Relaxed structures from a DFT study of P on B's site at the P core of the 30° Shockley partial in BP (F-43m)

They can include metastable forms and reference structures, such as a clean host or a free molecule. Learned potentials proposed many of the starting structures, and made any amorphous part.

The defect in the dipole's cell (B287P289, charge -2), relaxed in r2SCAN:
576
Lattice="17.1489 -15.7539 0.7958 16.2748 15.7539 -0.6512 0 0 12.8304" pbc="T T T"
B 10.037 5.598 -0.199
P 10.026 7.567 -0.237
B 11.889 8.207 -0.151
B 22.998 8.196 -0.205
P 13.77 4.908 -0.097
P 19.337 4.909 -0.085
B 15.624 5.56 -0.08
B 21.174 5.572 -0.129
P 15.609 7.525 -0.095
P 21.159 7.526 -0.142
B 17.463 8.175 -0.094
P 17.471 10.139 -0.076
P 11.901 10.176 -0.134
B 13.772 10.812 -0.078
B 19.324 10.789 -0.098
P 19.353 12.755 -0.052
P 17.543 2.288 -0.012
B 13.813 2.942 -0.042
B 19.378 2.948 -0.039
P 13.817 12.777 -0.016
B 15.688 13.429 0.004
P 10.245 -0.354 0.136
P 15.791 -0.332 0.086
B 12.075 0.312 0.087
B 17.62 0.324 0.067
B 10.337 -2.32 0.228
B 21.468 -2.279 0.216
P 23.42 -5.543 0.369
B 8.56 -4.964 0.367
P 8.524 -3.014 0.353
P 25.293 -2.858 0.41
P 6.719 -5.618 0.454
B 25.291 -4.859 0.454
B 4.925 -2.342 0.539
B 27.21 -2.251 0.729
P 4.971 -0.359 0.766
B 3.183 0.332 0.773
P 32.96 -0.337 0.92
B 31.147 0.335 0.967
P 3.384 2.316 0.966
P 27.366 -0.283 1.088
B 5.271 3.042 1.126
B 27.603 3.022 1.226
P 5.301 4.978 1.153
P 27.623 4.963 1.253
B 7.202 5.577 1.275
B 9.076 8.226 1.333
P 25.771 2.393 1.408
P 10.97 4.911 1.437
B 23.937 5.607 1.367
P 23.926 7.548 1.368
P 9.147 2.255 1.454
B 11.004 2.934 1.509
B 22.143 2.966 1.503
P 16.561 4.905 1.532
P 22.108 4.924 1.461
B 12.829 5.566 1.49
B 18.406 5.559 1.519
P 12.818 7.537 1.469
P 18.388 7.519 1.505
B 14.68 8.184 1.506
B 20.233 8.172 1.474
P 20.234 10.127 1.489
P 14.691 10.151 1.526
B 16.552 10.8 1.539
B 20.405 0.333 1.643
P 14.762 2.286 1.584
P 20.318 2.296 1.564
B 16.605 2.942 1.58
P 16.592 12.766 1.594
B 18.447 13.425 1.582
B 16.83 -12.773 1.748
P 13.02 -0.339 1.703
P 18.574 -0.329 1.674
P 24.075 -0.274 1.667
B 9.286 0.301 1.712
B 14.852 0.321 1.676
P 14.972 -13.434 1.753
P 16.874 -10.808 1.809
B 18.736 -10.155 1.831
B 15.037 -7.53 1.843
P 15.019 -5.569 1.83
B 16.865 -4.913 1.824
P 11.269 -2.968 1.831
P 16.82 -2.95 1.776
B 13.101 -2.303 1.78
B 18.663 -2.292 1.775
B 13.189 -10.14 1.852
P 13.192 -8.185 1.867
P 18.749 -8.186 1.854
B 20.609 -7.523 1.904
P 20.6 -5.557 1.881
B 11.315 -4.93 1.874
B 22.463 -4.896 1.937
P 22.43 -2.925 1.868
B 24.283 -2.23 1.924
P 24.36 -8.194 2.045
B 9.499 -7.557 1.952
P 9.483 -5.61 1.951
B 7.626 -2.403 2.002
B 25.763 0.535 1.984
P 26.236 -5.541 2.103
B 5.798 -4.976 2.082
P 5.809 -3.028 2.113
B 28.119 -4.915 2.255
P 28.155 -2.945 2.321
P 7.653 -0.511 2.326
B 5.948 0.33 2.336
B 30.055 -2.312 2.392
P 2.261 -0.34 2.369
B 0.444 0.332 2.411
P 30.241 -0.333 2.556
B 28.464 0.338 2.634
P 6.2 2.283 2.683
P 28.516 2.331 2.774
P 8.135 4.878 2.923
B 26.703 5.616 2.875
B 8.13 2.877 2.964
B 24.842 3.113 2.973
P 24.844 5.011 2.964
B 10.008 5.555 3.006
P 10.007 7.544 2.971
B 23.004 8.175 2.999
P 11.967 2.273 3.15
P 23.058 2.333 3.111
P 13.771 4.907 3.111
P 19.341 4.906 3.121
B 15.625 5.56 3.128
B 21.18 5.566 3.076
P 15.609 7.524 3.112
P 21.161 7.52 3.064
B 11.878 8.193 3.058
B 17.462 8.175 3.113
P 17.47 10.139 3.131
P 11.892 10.17 3.076
B 13.766 10.808 3.133
B 19.32 10.791 3.109
B 23.091 0.355 3.217
P 17.549 2.287 3.193
B 13.815 2.941 3.167
B 19.384 2.945 3.166
P 13.808 12.776 3.196
P 19.351 12.758 3.158
B 15.678 13.43 3.217
P 17.733 -13.436 3.342
P 15.804 -0.332 3.288
P 21.304 -0.316 3.282
B 12.089 0.306 3.302
B 17.637 0.324 3.27
B 14.077 -12.762 3.384
B 19.61 -12.773 3.373
P 14.106 -10.801 3.436
P 19.658 -10.803 3.441
B 15.955 -10.148 3.423
P 15.964 -8.185 3.444
P 17.802 -5.567 3.438
B 14.088 -4.918 3.432
P 14.043 -2.956 3.386
P 19.61 -2.946 3.406
B 10.34 -2.325 3.44
B 15.88 -2.297 3.366
B 21.457 -2.277 3.426
P 10.251 -0.35 3.352
B 21.523 -10.123 3.527
P 10.429 -8.2 3.535
P 21.542 -8.164 3.535
B 12.268 -7.535 3.481
B 17.816 -7.531 3.453
P 12.249 -5.58 3.468
B 19.653 -4.908 3.464
B 23.419 -7.525 3.615
P 23.422 -5.541 3.577
B 8.571 -4.991 3.588
P 8.539 -3.05 3.576
P 25.305 -2.869 3.612
P 6.724 -5.631 3.66
B 25.295 -4.863 3.66
B 4.921 -2.341 3.757
B 27.233 -2.263 3.919
P 5 -0.348 3.904
B 25.798 0.531 3.871
B 3.195 0.325 3.989
P 27.475 -0.296 4.187
P 32.936 -0.336 4.151
B 31.118 0.335 4.2
P 3.371 2.307 4.177
B 5.268 2.957 4.275
P 5.307 4.931 4.334
B 27.618 3.027 4.403
P 25.795 2.388 4.473
P 27.629 4.965 4.45
B 7.191 5.558 4.48
B 9.069 8.217 4.541
P 10.958 4.893 4.642
B 23.938 5.601 4.598
P 23.93 7.537 4.59
P 9.123 2.224 4.657
B 10.992 2.916 4.709
B 22.139 2.965 4.72
P 16.562 4.904 4.739
P 22.106 4.922 4.676
B 12.823 5.556 4.695
B 18.406 5.557 4.725
P 12.812 7.528 4.675
P 18.387 7.515 4.711
B 14.676 8.177 4.712
B 20.231 8.165 4.678
P 14.688 10.144 4.732
P 20.229 10.119 4.693
B 16.549 10.795 4.745
P 24.18 -0.268 4.764
P 14.768 2.285 4.789
P 20.314 2.295 4.78
B 16.608 2.942 4.786
P 16.587 12.761 4.8
B 18.44 13.419 4.787
P 13.047 -0.342 4.901
P 18.566 -0.329 4.897
B 14.87 0.32 4.879
B 20.389 0.332 4.872
P 14.964 -13.434 4.968
B 16.824 -12.771 4.964
P 16.869 -10.806 5.02
B 18.731 -10.151 5.044
P 15.02 -5.57 5.038
B 16.865 -4.914 5.032
P 11.286 -2.978 5.033
P 16.82 -2.951 4.984
B 13.114 -2.307 4.985
B 18.661 -2.292 4.986
B 9.298 0.274 4.969
B 13.193 -10.138 5.056
P 13.194 -8.185 5.074
P 18.747 -8.182 5.065
B 15.038 -7.53 5.051
B 20.607 -7.517 5.117
P 20.601 -5.551 5.092
B 11.323 -4.941 5.079
B 22.467 -4.89 5.145
P 22.44 -2.916 5.072
B 24.306 -2.222 5.116
B 9.507 -7.58 5.159
P 9.5 -5.646 5.154
B 7.628 -2.453 5.227
P 24.353 -8.206 5.25
P 26.23 -5.545 5.312
B 5.795 -4.996 5.285
P 5.797 -3.051 5.319
B 28.109 -4.915 5.467
P 28.142 -2.938 5.536
B 5.912 0.304 5.527
B 30.036 -2.308 5.606
P 7.625 -0.554 5.586
P 2.256 -0.344 5.566
B 0.451 0.329 5.614
P 30.151 -0.323 5.791
B 28.31 0.361 5.871
P 6.191 2.261 5.884
P 28.471 2.338 5.988
P 8.128 4.87 6.128
B 26.711 5.596 6.083
B 8.124 2.87 6.168
B 24.904 2.958 6.174
P 24.877 4.928 6.169
B 10.004 5.547 6.21
P 10.004 7.536 6.176
B 23.001 8.171 6.199
P 23.083 2.313 6.313
P 13.77 4.905 6.317
P 19.337 4.905 6.329
B 15.624 5.557 6.334
B 21.174 5.564 6.283
P 15.606 7.521 6.319
P 21.158 7.515 6.269
B 11.876 8.187 6.263
B 17.459 8.17 6.32
P 17.464 10.132 6.338
P 11.891 10.163 6.28
B 13.764 10.803 6.336
B 19.314 10.779 6.314
B 23.224 0.359 6.4
P 11.971 2.273 6.351
P 17.546 2.287 6.402
B 13.818 2.94 6.371
B 19.379 2.946 6.375
P 19.336 12.742 6.361
P 13.807 12.771 6.398
B 15.675 13.425 6.419
P 15.801 -0.334 6.499
P 21.375 -0.317 6.471
B 12.13 0.309 6.493
B 17.626 0.323 6.481
P 17.734 -13.44 6.551
B 14.056 -12.768 6.597
B 19.607 -12.78 6.585
P 14.097 -10.804 6.646
P 19.656 -10.813 6.649
B 15.951 -10.151 6.634
P 17.802 -5.565 6.648
B 14.089 -4.921 6.641
P 14.046 -2.959 6.596
P 19.614 -2.94 6.613
B 10.363 -2.345 6.643
B 15.881 -2.298 6.576
B 21.467 -2.278 6.632
P 10.329 -0.364 6.551
B 21.53 -10.168 6.724
P 10.43 -8.216 6.746
P 15.962 -8.186 6.654
P 21.546 -8.188 6.735
B 12.268 -7.542 6.69
B 17.816 -7.531 6.664
P 12.251 -5.585 6.678
B 19.655 -4.904 6.672
B 23.417 -7.534 6.821
P 23.418 -5.545 6.785
B 8.584 -5.042 6.775
P 8.573 -3.125 6.762
P 25.292 -2.859 6.825
P 6.726 -5.654 6.854
B 25.289 -4.862 6.87
B 4.902 -2.367 6.949
B 27.209 -2.252 7.145
P 4.948 -0.368 7.081
B 3.161 0.316 7.192
P 32.942 -0.339 7.339
B 31.135 0.335 7.384
P 3.369 2.296 7.389
P 27.365 -0.283 7.504
B 5.273 2.925 7.5
P 5.309 4.907 7.547
B 27.602 3.022 7.644
P 27.623 4.962 7.671
B 7.19 5.548 7.688
B 9.069 8.212 7.746
P 25.77 2.394 7.825
P 10.961 4.896 7.848
B 23.938 5.602 7.782
P 23.928 7.539 7.782
P 9.139 2.23 7.857
B 11 2.924 7.912
B 22.142 2.965 7.918
P 16.56 4.902 7.947
P 22.108 4.922 7.876
B 12.823 5.558 7.902
B 18.405 5.554 7.933
P 12.811 7.528 7.882
P 18.384 7.51 7.919
B 14.673 8.175 7.919
B 20.23 8.158 7.884
P 14.684 10.142 7.94
P 20.229 10.106 7.896
P 7.654 -0.574 8.026
P 14.766 2.285 7.998
P 20.318 2.295 7.98
B 16.607 2.941 7.994
B 16.542 10.788 7.952
P 16.576 12.754 8.005
B 18.425 13.403 7.988
P 13.049 -0.342 8.115
P 18.574 -0.328 8.092
P 24.074 -0.274 8.084
B 9.372 0.28 8.124
B 14.87 0.321 8.091
B 20.404 0.333 8.06
P 14.97 -13.435 8.173
B 16.83 -12.774 8.172
P 16.872 -10.809 8.229
P 15.02 -5.57 8.248
B 16.865 -4.913 8.241
P 11.29 -2.981 8.246
P 16.82 -2.95 8.193
B 13.116 -2.308 8.195
B 18.663 -2.291 8.193
B 18.734 -10.158 8.255
B 13.189 -10.141 8.269
P 13.192 -8.186 8.285
P 18.748 -8.188 8.274
B 15.037 -7.53 8.261
B 20.609 -7.529 8.319
P 20.6 -5.56 8.296
B 11.324 -4.943 8.289
P 22.429 -2.926 8.283
B 24.282 -2.23 8.34
B 9.507 -7.581 8.367
P 9.5 -5.647 8.365
B 22.461 -4.897 8.353
B 7.646 -2.478 8.358
B 25.762 0.535 8.402
P 24.353 -8.212 8.457
P 26.232 -5.55 8.517
B 5.806 -5.027 8.471
P 5.808 -3.1 8.481
B 28.114 -4.922 8.669
P 28.152 -2.949 8.736
B 5.979 0.234 8.652
B 30.052 -2.315 8.808
P 2.238 -0.362 8.773
B 0.431 0.324 8.824
P 30.237 -0.335 8.974
B 28.462 0.337 9.052
P 6.216 2.207 9.12
P 28.515 2.331 9.192
P 8.132 4.863 9.335
B 26.702 5.617 9.296
B 8.135 2.854 9.378
B 24.841 3.114 9.391
P 24.843 5.014 9.384
B 10.006 5.547 9.418
P 10.005 7.539 9.384
B 23.004 8.171 9.415
P 23.058 2.334 9.528
P 13.769 4.905 9.525
P 19.34 4.905 9.537
B 15.621 5.554 9.541
B 21.179 5.565 9.492
P 15.603 7.515 9.526
P 21.16 7.518 9.479
B 11.877 8.19 9.472
B 17.453 8.16 9.527
P 17.456 10.115 9.544
P 11.891 10.167 9.491
B 13.765 10.805 9.548
B 19.298 10.75 9.52
P 19.316 12.693 9.55
B 23.09 0.355 9.634
P 11.967 2.277 9.56
P 17.548 2.288 9.61
B 13.815 2.941 9.579
B 19.384 2.945 9.583
P 13.807 12.773 9.612
B 15.678 13.425 9.632
P 15.804 -0.332 9.709
P 21.303 -0.315 9.699
B 12.105 0.312 9.696
B 17.637 0.325 9.689
P 17.74 -13.446 9.765
B 14.076 -12.762 9.802
B 19.627 -12.794 9.806
B 15.955 -10.149 9.841
P 14.044 -2.956 9.808
P 19.61 -2.946 9.822
B 10.354 -2.331 9.846
B 15.88 -2.296 9.785
B 21.457 -2.278 9.842
P 10.292 -0.356 9.751
P 14.105 -10.801 9.854
P 19.663 -10.821 9.861
B 21.534 -10.162 9.929
P 15.963 -8.186 9.861
P 21.548 -8.188 9.938
B 12.267 -7.535 9.9
B 17.816 -7.532 9.87
P 12.249 -5.58 9.89
P 17.801 -5.567 9.855
B 14.088 -4.918 9.851
B 19.654 -4.91 9.878
P 10.428 -8.199 9.96
B 23.42 -7.533 10.026
P 23.421 -5.546 9.99
B 8.575 -5.007 9.975
P 8.557 -3.073 9.954
P 25.304 -2.871 10.026
P 6.725 -5.638 10.07
B 25.295 -4.866 10.074
B 4.877 -2.494 10.081
P 4.949 -0.593 10.118
B 27.233 -2.264 10.334
B 25.798 0.531 10.289
B 3.216 0.269 10.361
P 27.475 -0.297 10.603
P 32.937 -0.341 10.567
B 31.12 0.332 10.617
P 3.427 2.267 10.604
B 5.326 2.964 10.731
B 27.617 3.028 10.821
P 5.324 4.944 10.752
P 25.794 2.389 10.89
P 27.627 4.966 10.869
B 7.208 5.571 10.894
B 23.936 5.609 11.018
P 23.925 7.549 11.013
B 9.077 8.225 10.956
P 7.662 -0.552 11.128
P 9.14 2.248 11.076
B 10.999 2.933 11.124
B 22.138 2.968 11.137
P 10.966 4.908 11.059
P 22.106 4.926 11.094
B 12.827 5.563 11.109
B 18.405 5.557 11.141
P 12.816 7.534 11.091
P 18.386 7.515 11.127
B 14.678 8.179 11.127
B 20.232 8.167 11.095
P 14.691 10.145 11.148
P 20.231 10.12 11.107
P 24.18 -0.268 11.18
P 14.762 2.286 11.206
P 20.314 2.296 11.196
B 16.605 2.942 11.202
P 16.56 4.904 11.154
B 16.551 10.792 11.159
P 16.594 12.758 11.214
B 18.453 13.406 11.196
P 13.025 -0.338 11.326
P 18.565 -0.329 11.315
B 9.356 0.295 11.339
B 14.856 0.322 11.298
B 20.388 0.332 11.289
P 14.966 -13.436 11.385
B 16.827 -12.776 11.38
P 16.872 -10.81 11.435
B 16.864 -4.913 11.449
P 16.818 -2.95 11.402
B 13.104 -2.303 11.404
B 18.661 -2.292 11.402
B 18.735 -10.156 11.458
B 13.192 -10.137 11.473
P 13.193 -8.183 11.492
P 18.749 -8.186 11.479
B 15.037 -7.529 11.468
B 20.611 -7.528 11.524
P 15.018 -5.569 11.456
P 20.604 -5.558 11.502
B 11.316 -4.932 11.498
P 11.274 -2.97 11.457
P 22.44 -2.918 11.486
B 24.306 -2.223 11.53
B 9.499 -7.559 11.581
P 9.486 -5.615 11.578
B 22.468 -4.893 11.558
B 7.632 -2.425 11.568
P 24.362 -8.2 11.663
P 26.233 -5.541 11.726
B 5.8 -4.988 11.702
P 5.799 -3.041 11.702
P 5.935 0.43 11.804
B 28.113 -4.911 11.882
P 28.145 -2.936 11.952
B 30.04 -2.307 12.022
P 2.286 -0.358 11.968
B 0.473 0.324 12.021
P 30.156 -0.323 12.207
B 28.313 0.361 12.287
P 28.471 2.337 12.403
P 6.322 2.535 12.445
P 8.183 4.936 12.546
B 26.708 5.605 12.5
B 8.214 2.978 12.614
B 24.903 2.961 12.59
P 24.875 4.933 12.585
P 23.083 2.314 12.728
B 23.225 0.359 12.815
P 11.963 2.277 12.773
P 21.375 -0.317 12.886
P 17.746 -13.444 12.961
B 14.055 -12.769 13.011
B 19.621 -12.79 12.988
B 15.952 -10.151 13.047
P 14.037 -2.955 13.014
P 19.616 -2.943 13.026
B 15.875 -2.296 12.992
P 14.098 -10.805 13.061
P 19.665 -10.816 13.057
B 21.533 -10.15 13.137
P 15.963 -8.186 13.067
P 21.547 -8.181 13.148
B 12.264 -7.536 13.106
B 17.816 -7.531 13.076
P 12.244 -5.578 13.095
P 17.803 -5.566 13.061
B 14.084 -4.917 13.057
B 19.657 -4.908 13.084
P 10.424 -8.202 13.164
B 23.421 -7.531 13.234
